DFT results

Formula; Symmetry; System; Functional; Remark; Result
2×1-reconstructed (100) face of silicon with each row consisting of identically oriented NH₂–Si–Si–H dimers; -; "band of the symmetric N-H stretch of NH2 bonded to Si (the lower in wavenumber of 2 such; one mode per cell) at the reacting site after the step N-H* + MoO2Cl2 → N-MoO2Cl* + HCl, in-plane cell area of 1.2 nm²"; r2SCAN+rVV10; "not checked against measurements; this method's intensities are noisy on Si and Ge, and weak ones by twofold or more; the product may have lower forms"; infrared intensity per cell for polarization perpendicular to the surface 2.8 km/mol
silylated SiO₂ (α-cristobalite, (101) face) with 2.4 –OSi(CH₃)₃ and 2.4 residual OH per nm²; -; "surface C atom (bonded to 3 H, and to C of the adsorbate; 1.8 Å above the adsorbate-free surface's top heavy atom) beside reacted 3-hexyne (turned into C7H13 (with CH3 from the slab, on Si)), areal coverage of 0.61 per square nanometer"; PBEsol ΔSCF on r2SCAN+rVV10 geometries; "its lab check passed, but had no case like this; one of several forms of this termination; other products may be lower"; binding energy Eb of the carbon 1s level with respect to the vacuum level of the surface without adsorbates (calibrated to one measured line) 289.57 eV
wurtzite Al0.83Sc0.17N with La on 2.08% of the cation sites; -; stress-free, one quasi-random Al39Sc8LaN48 cell, lowest unconstrained path found for polarization reversal in 48 formula units; HSE06 on r2SCAN+rVV10 geometries; not checked against measurements; polarization switching barrier 68.5 meV per formula unit
ZrO₂ (polar orthorhombic, Pca2_1) with Ge on 6.25% of cation sites, dopants filling adjacent cation planes in turn, the planes perpendicular to the orthorhombic c axis of the polar phase; -; uniform P → −P switching, O through the cation planes via Pbcm, unstressed Zr₃₀Ge₂O₆₄ cell; GGA-PBEsol; not checked against measurements; "polarization switching barrier 146.7 meV per formula unit; energy difference between the reversed and initial states at fixed dopant positions 0.0 meV per formula unit; half the switched polarization along c 75.9 μC/cm²"
lone Mg ad-atom on Mo(110); -; -; r2SCAN+rVV10; this method missed its lab check on barriers; minimum activation energy for surface diffusion by hopping 0.196 eV
gas-phase dissociative ionization e⁻ + BH2(vinyl) → BH(vinyl)⁺ + H + 2 e⁻; -; -; r2SCAN-D4//ωB97X-D3(BJ); not checked against measurements; thermochemical reaction threshold ΔE(0 K) 11.29 eV
MeCp adlayer on the Pt(111) surface; -; in-plane cell area 1.69 nm²; RPBE//rev-vdW-DF2; not checked against measurements; "ΔEf per adsorbate at 0.6 nm^-2 vs. CH₄(g) and H₂(g), mean 6.65 eV; ΔEf per adsorbate at 1.2 nm^-2 vs. CH₄(g) and H₂(g), mean 6.80 eV; ΔEf per adsorbate at 1.8 nm^-2 vs. CH₄(g) and H₂(g), mean 6.93 eV; ΔEf per adsorbate at 2.4 nm^-2 vs. CH₄(g) and H₂(g), mean 7.08 eV; ΔEf per adsorbate at 3.0 nm^-2 vs. CH₄(g) and H₂(g), mean 7.68 eV; ΔEf per adsorbate at 4.1 nm^-2 vs. CH₄(g) and H₂(g), mean 8.14 eV"
ferroelectric Pca2_1 Hf₀.₅Zr₀.₅O₂(001) film sandwiched between Ti-terminated TiN(111) electrodes under short-circuit conditions; -; 8 cation planes thick, ordered alloy, rock-salt TiN strained to fit the film, abrupt single-domain model, polarization counted from cubic fluorite, polarized from bottom to top, with one O vacancy between cation planes 7 and 8 from the bottom, on a site that is fourfold in the bulk, one per 79 Å², neutral cell, planes counted from the interface that the polarization points away from; r2SCAN+rVV10; "not checked against measurements; the film became distorted at an interface"; "local band energy relative to EF in cation plane 7, with the defect minus without 0.26 eV; local band energy relative to EF in cation plane 8, with the defect minus without 0.22 eV"
amorphous gallium zinc oxide with an atomic Ga:Zn ratio of 1:5; -; "O atom (neighbours Ga at 1.86 Å (which has 3 O), Zn at 1.98 Å (4 O), Zn at 2.14 Å (4 O), Zn at 2.22 Å (4 O); 2.78 Å from the defect) at an O vacancy (charge +1; the missing O was bonded to 1 Ga and 2 Zn; nearest metals Ga at 1.7 Å, Zn at 1.9 Å, Zn at 2.3 Å, Zn at 3.3 Å and Zn at 3.6 Å)"; r²SCAN; "not checked against measurements; a learned potential made the glass; the structure isn't a minimum in HSE06; this form is never the stable one in HSE06"; "isotropic component of the ¹⁷O hyperfine tensor -34.5 MHz; smallest-magnitude ¹⁷O A-tensor principal component -22.7 MHz; principal value of A(¹⁷O) with the second-largest magnitude -22.8 MHz; principal ¹⁷O hyperfine coupling constant of largest magnitude -58.1 MHz"
free pair of neutral manganese and cesium atoms; -; in the lowest electronic state located; scalar-relativistic r2SCAN; -; "energy of the HOMO with the atoms 2.2 Å apart -2.85 eV; energy of the HOMO with the atoms 2.4 Å apart -2.62 eV; energy of the HOMO with the atoms 2.6 Å apart -2.29 eV; energy of the HOMO with the atoms 2.8 Å apart -2.02 eV; energy of the HOMO with the atoms 3 Å apart -1.82 eV; energy of the HOMO with the atoms 3.25 Å apart -1.65 eV"
W₂NiB₂; Immm, #71; r2SCAN-optimized geometry with lattice parameters a < b < c; HSE; -; vF (Fermi-surface average) 5.22 ×10⁵ m/s
dissociation of adsorbed SiClI₃ into SiClI₂* and I* on Si-terminated CoSi₂(111); -; -; harmonic transition-state theory on r2SCAN+rVV10//rev-vdW-DF2; the same calculation in rev-vdW-DF2 missed its lab check on barriers; "log10(kf/s⁻¹) at 200 °C 9.1; log10(kf/s⁻¹) at 300 °C 9.8; log10(kf/s⁻¹) at 400 °C 10.3; log₁₀(k_−1/s⁻¹), reverse step, per site with θ = 1 for each reacting adsorbate, T = 300 °C -4.7; log10 of the reactive sticking coefficient at 300 °C -2.1"